compound; symmetry; functional; result
CsCa4Hg2TlC16; P-3m1; r²SCAN+rVV10; magnetic moment per atom 0.00 μB/atom
tetragonal Ba2InO3Cl; P4/nmm; r²SCAN+rVV10; "ρ 5.90 g/cm³; energy relative to competing phases -31 meV per atom; cohesive energy 5.08 eV per atom"